Computed values

substitutional In on the W site in amorphous Ni55W45, mean over sites by PBEsol on r²SCAN geometries (remark: the same calculation in r2SCAN missed its lab check; a learned potential made the glass; some hops end in hardly any well; only 1 site gave a value; sites were chosen for an easy hop of the host's atom) -> excess activation energy of vacancy-mediated hopping over W's own (hop barrier difference less vacancy binding) -1.34 eV